First-principles data

- Mg2MnCrTe4 (space group C2): r2SCAN+rVV10 E_f -0.6 eV per atom
- MgPb3 (space group Pm-3m): r²SCAN E_f 0.0 eV per atom
- LiNbCo2 (space group Fm-3m), NSP calculation: r²SCAN E_f 0.1 eV per atom
- Bi2Te3 (space group P-3m1): r2SCAN+D4 E_f -0.3 eV per atom [measured: Bi2Te3 (R-3m): formation enthalpy = -77.4 kJ/mol (298 K)]
- K2S2O5 (space group P21/m): r2SCAN+rVV10 E_f -1.7 eV per atom [measured: formation enthalpy = -370.2 kcal/mol, or -1.784 eV/atom]
- Ca2Mg2ZrN4 (space group R-3m): GGA-PBEsol E_f -1.2 eV per atom
- ordered W0.2Mo0.8Te0.8Se1.2 (space group Cm): GGA-PBEsol E_f -0.5 eV per atom
- Na2BeSnS4 (space group I-42m): r²SCAN E_f -1.0 eV per atom
- RbBa2LuSi2O8 (space group C2/c): r²SCAN E_f -3.2 eV per atom
- NaAg5As (space group P4/nmm): r2SCAN+rVV10 E_f -0.1 eV per atom
- Cs3Rh6Bi2As4 (space group I4/mmm): r²SCAN E_f -0.6 eV per atom
- KPd3ZnS2 (space group R-3m): GGA-PBE E_f -0.5 eV per atom
- Sr6GaGe (space group P-6), NSP calculation: r²SCAN E_f -0.3 eV per atom
- Cs4AgCl3 (space group P4/mmm): r2SCAN+rVV10 E_f -1.7 eV per atom
- CuVO3 (space group Fmmm): r2SCAN+rVV10 E_f -1.9 eV per atom
- PtZnSn (space group F-43m): GGA-PBE E_f -0.5 eV per atom
- YFeNiPt3 (space group P-6m2): r²SCAN E_f -0.6 eV per atom
- TaVO5 (space group Cmcm): r²SCAN E_f -2.8 eV per atom
- Li2Ca2(CO3)3 (space group P1): r²SCAN E_f -2.3 eV per atom
- Rb2Bi2O5 (space group Pbam): r²SCAN E_f -1.3 eV per atom
- BaMo2P2 (space group Immm): r²SCAN E_f -0.8 eV per atom
- RbHg2 (space group Imma): r²SCAN E_f -0.3 eV per atom
- MgZnGa (space group P63mc): r²SCAN E_f -0.1 eV per atom
- KLi2Cu3As2 (space group R-3m): r2SCAN+rVV10 E_f -0.3 eV per atom
- ZnBr3Cl (space group P3112): r2SCAN+rVV10 E_f -0.7 eV per atom
- Na5BaHg2 (space group P4/mmm): r2SCAN+rVV10 E_f -0.2 eV per atom
- La2YbRu2 (space group Cmmm): GGA-PBE E_f -0.1 eV per atom
- ScIrBi (space group F-43m): GGA-PBEsol E_f -0.6 eV per atom
- Ga2Al(AsO4)3 (space group C2): HSE E_f -1.8 eV per atom
- NbZn2Ga (space group P42/mmc): r²SCAN E_f -0.3 eV per atom
- PbBiTe4 (space group P-3m1): r2SCAN+rVV10 E_f -0.2 eV per atom
- Ca2SF2 (space group P-3m1): r²SCAN E_f -3.5 eV per atom